PBEsol run on In2MgGeN4 (I-42m, #121) finished: calculated E_g = 0.85 eV
r2SCAN run on Al3In2N3P2 (R3m, #160), uniaxial [0001] strain of -1.5% finished: lattice parameter a = 3.530 angstrom, unit-cell parameter c = 44.05 angstrom, ρ_calc = 4.344 g cm⁻³, nearest-neighbor distance averaged over all atoms = 2.058 angstrom, shortest bond length from N to its first coordination sphere = 1.873 angstrom, longest center-to-vertex distance in the N coordination polyhedron = 2.167 angstrom